Computed values

DD-PBE0 on HSE06 geometries predicts that titanium-site tungsten in antiferrodistortive SrTiO₃ (charge +1, spin 1/2, about C1 symmetry, nucleus: Ti with 6 O at 1.88 to 2.02 Å, 3.92 Å from the atom with the most spin) (remark: hardly checked against measurements for such a metal; much of the isotropic part may be the PAW potential's error; some of the distortion may be the host's own; the orbital term is left out, and may be large) has a ⁴⁷Ti isotropic hyperfine coupling constant of 4.72 MHz.